Computed values

According to DD-RSH-CAM, Ga on Sr's site in Aurivillius-phase SrBi2Ta2O9 (Cmc21) has a distance from the Ga atom to its nearest neighbour, O (charge +1) of 1.87 Å, a displacement of the Ga atom from the lattice site (charge +1) of 0.90 Å, a distance from the Ga atom to its nearest neighbour, O (charge -1) of 2.59 Å and a displacement of the Ga atom from the lattice site (charge -1) of 0.07 Å.